Calculations on a 2D sheet of monoclinic CuSO$_{4}$ (P2$_{1}$/m, monoclinic) (2-layer slab) with rVV10 (remark: not the ground state) yield a cleavage energy E$_{cl}$ of 0.31 J/m².
Calculations on a sheet of In2Sb4Te9 (Cm) (2 layers) with r²SCAN+D3(BJ) yield a cleavage energy E$_{cl}$ of 0.36 J/m².
With rVV10, we obtain for a sheet of VTe4 (P4/nbm) (2 layers) a cleavage energy E$_{cl}$ of 0.40 J/m².
With r²SCAN+D3(BJ), we obtain for a sheet of TiMo4S8Se2 (Cm) (1 layer) a cleavage energy E$_{cl}$ of 0.47 J/m².
Calculations on a 2D sheet of triclinic CoSb$_{2}$O$_{3}$Br$_{2}$ (P-1, triclinic) (2-layer slab) with rVV10 (remark: not the ground state) yield a cleavage energy E$_{cl}$ of 0.32 J/m².
With r²SCAN+rVV10, we obtain for a 2D sheet of triclinic MnAs$_{2}$F$_{12}$ (P-1, triclinic) (1-layer-thick film) a cleavage energy E$_{cl}$ of 0.24 J/m².
With r²SCAN+D4+SOC, we obtain for a sheet of MgBrAt (C2/m) (2 layers) a cleavage energy E$_{cl}$ of 0.15 J/m².
Calculations on a 2D sheet of tetragonal TaSiTe (P4/nmm, tetragonal) (2-layer slab) with rVV10 yield a cleavage energy E$_{cl}$ of 0.53 J/m².
Calculations on a sheet of CoI3 (R-3) (3 layers) with r²SCAN+rVV10 yield a cleavage energy E$_{cl}$ of 0.26 J/m².
Calculations on a sheet of ZrTe (P4/nmm) (3 layers) with r²SCAN+rVV10 yield a cleavage energy E$_{cl}$ of 0.55 J/m².
Calculations on a 2D sheet of rhombohedral La$_{2}$SeF$_{2}$Cl$_{2}$ (R-3m, rhombohedral) (1-layer-thick film) with vdW-DF2 yield a cleavage energy E$_{cl}$ of 0.26 J/m².
With r²SCAN+D3(BJ), we obtain for a 2D sheet of orthorhombic SnZrS$_{3}$Se (Pmn2$_{1}$, orthorhombic) (5-layer slab) a cleavage energy E$_{cl}$ of 0.32 J/m².
With PET-MAD-S 1.6+D3(BJ) (machine-learned potential), we obtain for a 2D sheet of monoclinic ordered In$_{0.25}$Ga$_{0.75}$Se (P2/m, monoclinic) (1-layer-thick film) a cleavage energy E$_{cl}$ of 0.30 J/m².
With r²SCAN+rVV10, we obtain for a 2D sheet of monoclinic MnCa$_{2}$Br$_{6}$ (C2/m, monoclinic) (2-layer slab) a cleavage energy E$_{cl}$ of 0.18 J/m².
Calculations on a 2D sheet of trigonal ordered GaTe$_{0.5}$Se$_{0.5}$ (P3m1, trigonal) (1-layer-thick film) with r²SCAN+D3(BJ) yield a cleavage energy E$_{cl}$ of 0.26 J/m².
With rev-vdW-DF2, we obtain for a 2D sheet of rhombohedral NbS$_{2}$H (R3m, rhombohedral) (4-layer slab) a cleavage energy E$_{cl}$ of 0.36 J/m².